| compound | symmetry | theory | remark | enthalpy of formation [eV atom⁻¹] |
|---|---|---|---|---|
| As1 Ba2 Ca4 P2 Sb1 | I4mm, tetragonal | GGA-PBEsol | - | -1.03 |
| O3 Pb1 Zr1 | R-3c, rhombohedral | MACE-MPA-0+D3(BJ) (machine-learned potential) | - | -2.64 |
| Mg3 O4 Sr1 | Cmmm, orthorhombic | rSCAN | doubtful: it includes the strain energy of another functional's geometry | -2.80 |
| Al1 Si1 Sr1 | P4/nmm, tetragonal | GGA-PBEsol | - | -0.34 |